DFT results

Q: What does HSE06 give for a Sr–Nb defect pair (Sr_{Zr}–Nb_{Zr}) in monoclinic zirconium(IV) oxide (charge -2, spin 1/2, about C1 symmetry, nucleus: O with 1 Zr at 1.99 Å, 1 Nb at 2.01 Å and 1 Sr at 2.44 Å, 2.01 Å from the atom with the most spin)?
A: The isotropic part of the ¹⁷O hyperfine tensor is 4.39 MHz, the axial component of the ¹⁷O hyperfine tensor, (A∥ − A_iso)/2 is -4.24 MHz, the N↑ − N↓ in the atom's Voronoi cell is 0.038 electrons, the PAW-sphere s spin population of the atom is -0.001 electrons and the integrated p spin density inside the atomic PAW sphere is 0.005 electrons.

Q: What does DD-PBE0 on HSE06 geometries give for a Lu–F defect pair (Lu_{Hf}–F_{O}) in m-hafnium(IV) oxide (charge +1, spin 1/2, on the O site with 3 Hf at a mean 2.08 Å, about C1 symmetry, nucleus: O with 2 Hf at 2.13 to 2.15 Å and 1 Lu at 2.38 Å, with the most spin)?
A: The isotropic part of the ¹⁷O hyperfine tensor is -43.2 MHz, the axial component of the ¹⁷O hyperfine tensor, (A∥ − A_iso)/2 is -110 MHz, the electric quadrupole interaction constant eQV_zz/h of O-17 is -13.1 MHz and the N↑ − N↓ in the atom's Voronoi cell is 0.730 electrons.

Task: estimate the PBEsol on HSE06 geometries result for a Mg–C defect pair (Mg_{Al}–C_{Al}) in alpha-aluminum(III) oxide (charge +2, spin 1, about C1 symmetry, nucleus: O with 4 Al at 1.88 to 2.05 Å, 4.47 Å from the atom with the most spin).
Answer: isotropic part of the ¹⁷O hyperfine tensor -9.29 MHz, axial component of the ¹⁷O hyperfine tensor, (A∥ − A_iso)/2 -17.1 MHz, electric quadrupole interaction constant eQV_zz/h of O-17 -1.67 MHz and N↑ − N↓ in the atom's Voronoi cell 0.212 electrons